PBEsol predicts that the (100) surface of ZnPdLaGe₂ (I4̄m2) (6.3 Å thick film) (remark: doubtful: the cell's symmetry or starting geometry may have kept it from a lower structure) has a γ_surf of 1.38 J m-2.
rVV10 gives neutral Ar at an interstitial site in VZrI₆ (P3̄1m) (24-atom cell, chemical potentials of the pure elements) (remark: not the ground state) a formation energy E_f of 1.48 eV.
PBEsol predicts that a (0001) film of TiGe₂ (around 11 angstroms thick, outermost titanium swapped out for tantalum) has a mean distance to the closest neighbouring atom of 2.608 angstrom, a separation of the outermost nuclei along the surface normal of 9.295 angstrom and a shortest interatomic distance between a substituted site and the remainder of the film of 2.569 angstrom.
N12 gives CaSrGe₂N₂ (P2₁/m) an atomic volume of 16.7 Å³ per atom.
PBEsol gives Cd substituting for Ga in Ca2InGaN2 (P4mm) (1 in 4) (remark: doubtful) a mean density of states in a window of roughly ±0.4 eV centred on E_F of 0.186 states/eV per atom.
PBEsol gives Ni substituting for Ge in GeS2 (I-42d) (1 in 10) a net spin magnetization integrated over the cell of 2 μ_B and a largest on-site spin moment of 0.739 μ_B.
HSE06 predicts that Bi₂Pd₄Sr (I4/mcm) has a heat of formation of -0.67 eV atom⁻¹.
r2SCAN gives the (101̄0) surface of ThCs₂I₆ (P3̄m1) (7.2 Å thick film) an electron affinity (EA) of 2.33 eV.
HSE06 gives a neutral native Cd interstitial in ZnCd₄S₄Te (Imm2) (30-site supercell) a theoretical maximum gap around the Fermi energy of 0.596 eV and a theoretical E_LUMO − E_HOMO of 0.000 eV.
PBEsol gives Mg2PbGe3Sn2Se8 (C2/m) a heat of formation of -0.54 eV atom⁻¹.
PET-OMat-S (machine-learned potential) gives TiZr₅BSb₂ (Amm2) a polycrystalline shear wave velocity of 3.068 km s⁻¹ and a Debye characteristic temperature from elastic data of 373.6 K.
vdW-DF3-opt1 gives the (110) surface of ZrPbF₆ (Cmme) (15.6 Å thick film) (remark: doubtful: it includes the strain energy of another functional's geometry) a γ_surf of 0.49 J m-2.